DFT results

compound; symmetry; case; functional; remark; result
L12 MnNi3; Pm-3m, no. 221; N interstitial defect (N_i); r2SCAN; -; "binding energy of a single interstitial N atom -0.36 eV; effective volume of one added nitrogen atom 6.4 Å³; net spin moment change of the simulation cell after inserting one nitrogen atom 0.66 Bohr magnetons"
monoclinic AlRuO4 (aluminum ruthenium oxide); P21/c, no. 14; N interstitial defect (N_i); r2SCAN; with the framework broken; binding energy of a single interstitial N atom -3.31 eV
tetragonal AgIn3P2Te2; P-4m2, no. 115; N interstitial defect (N_i); r2SCAN+rVV10; -; "binding energy of a single interstitial N atom -1.82 eV; effective volume of one added nitrogen atom 11.0 Å³; net spin moment change of the simulation cell after inserting one nitrogen atom 1 Bohr magnetons"
trigonal Co2AlSi2 (cobalt aluminum silicide); P-3m1, no. 164; N interstitial defect (N_i); r2SCAN; -; "binding energy of a single interstitial N atom -0.95 eV; effective volume of one added nitrogen atom 8.2 Å³; net spin moment change of the simulation cell after inserting one nitrogen atom 0.00 Bohr magnetons"